Q: What does DFT-r2SCAN give for the recoil ejection of GeH2 from the surface of hydrogen-terminated Si0.5Ge0.5 (100)-(2×1) with singly capped dimer atoms, modified by adding 4.9 × 10¹⁴ cm⁻² of HCl (kick along the outward normal to the group GeH2 as a whole, which has 1 Ge-Si and 1 Ge-Ge bonds to the surface and whose Ge lies 3.36 Å below the highest atom, 1.22 nm² cell at 0 K) (remark: on a coarse k-mesh that may miss the band edges)?
A: The calculated energy gap of the slab prior to the recoil event is 1.89 eV.